r2SCAN+rVV10 gives Cl2 Se3 Tl2 (C2, no. 5) a formation energy from the elements of -0.67 eV per atom. r2SCAN gives LaThN2Cl (P3m1) a formation energy from the elements of -2.16 eV per atom. HSE06 gives F6 Ge1 Hg1 Rb1 (P-1, no. 2) a formation energy from the elements of -2.42 eV per atom. r2SCAN gives CuNbS2 (P63mc) a formation energy from the elements of -0.98 eV per atom. r2SCAN predicts that Ba1 O1 P2 Ti2 (P4/mmm, no. 123) has a formation energy from the elements of -1.84 eV per atom. r2SCAN+rVV10 predicts that BiSe2 (C2/m) has a formation energy from the elements of -0.24 eV per atom. r2SCAN+U gives Ni3 O6 Pb1 (R3, no. 146) a formation energy from the elements of -1.00 eV per atom. r2SCAN gives As1 Ga1 Hg1 S1 (R3m, no. 160) a formation energy from the elements of -0.38 eV per atom.